We ran r2SCAN+rVV10 on Y₆GeBi₂Te₃ in C2/m and found that its reflectance (450 nm) is 36 %, its reflectance (550 nm) is 35 %, its reflectance (633 nm) is 35 % and its reflectance (650 nm) is 34 %.
When ZrNi5P in P4/mmm is calculated with r²SCAN, the reflectance (450 nm) is 54 %, the reflectance (550 nm) is 60 %, the reflectance (633 nm) is 56 % and the reflectance (650 nm) is 56 %.
We ran r2SCAN+rVV10 on Sr₂Au₃ZnSb₄ in P-4m2 and found that its reflectance (450 nm) is 49 %, its reflectance (550 nm) is 50 %, its reflectance (633 nm) is 48 % and its reflectance (650 nm) is 48 %.
We ran r²SCAN on HfPt₃Zn₂ in P-3m1 and found that its reflectance (450 nm) is 37 %, its reflectance (550 nm) is 48 %, its reflectance (633 nm) is 63 % and its reflectance (650 nm) is 64 %.
When Sr₂RhZn₃Sn₄ in P-4m2 is calculated with r²SCAN, the reflectance (450 nm) is 50 %, the reflectance (550 nm) is 58 %, the reflectance (633 nm) is 51 % and the reflectance (650 nm) is 51 %.
We ran r2SCAN+rVV10 on CaLa₂ScBi₄ in P2/m and found that its reflectance (450 nm) is 40 %, its reflectance (550 nm) is 34 %, its reflectance (633 nm) is 33 % and its reflectance (650 nm) is 34 %.
We ran r²SCAN on TiTa₃Mn₄ in P4/mmm and found that its reflectance (450 nm) is 60 %, its reflectance (550 nm) is 58 %, its reflectance (633 nm) is 57 % and its reflectance (650 nm) is 56 %.
When Hf₂ZrIn in P4/mmm is calculated with r²SCAN, the reflectance (450 nm) is 53 %, the reflectance (550 nm) is 56 %, the reflectance (633 nm) is 63 % and the reflectance (650 nm) is 64 %.
When SrPd₂Au₁₀ in Fmmm is calculated with r²SCAN, the reflectance (450 nm) is 49 %, the reflectance (550 nm) is 55 %, the reflectance (633 nm) is 59 % and the reflectance (650 nm) is 60 %.
When SrCaRh2Si2 in P4mm is calculated with r²SCAN, the reflectance (450 nm) is 33 %, the reflectance (550 nm) is 47 %, the reflectance (633 nm) is 52 % and the reflectance (650 nm) is 52 %.
We ran r²SCAN on Au in I4/mmm and found that its reflectance (450 nm) is 51 %, its reflectance (550 nm) is 57 %, its reflectance (633 nm) is 78 % and its reflectance (650 nm) is 83 %.
When HfIn2 in Pnma is calculated with r²SCAN, the reflectance (450 nm) is 54 %, the reflectance (550 nm) is 54 %, the reflectance (633 nm) is 54 % and the reflectance (650 nm) is 54 %.
When Mg₃CuSi₂ in Pnma is calculated with r²SCAN, the reflectance (450 nm) is 50 %, the reflectance (550 nm) is 55 %, the reflectance (633 nm) is 60 % and the reflectance (650 nm) is 61 %.
When Pd6Si in Cmcm is calculated with r²SCAN, the reflectance (450 nm) is 55 %, the reflectance (550 nm) is 57 %, the reflectance (633 nm) is 63 % and the reflectance (650 nm) is 63 %.
We ran r²SCAN on LaRh₂GaP in P4/nmm and found that its reflectance (450 nm) is 45 %, its reflectance (550 nm) is 41 %, its reflectance (633 nm) is 47 % and its reflectance (650 nm) is 49 %.
We ran r2SCAN+rVV10 on La₄PTe₂Se in P2/m and found that its reflectance (450 nm) is 23 %, its reflectance (550 nm) is 19 %, its reflectance (633 nm) is 11 % and its reflectance (650 nm) is 11 %.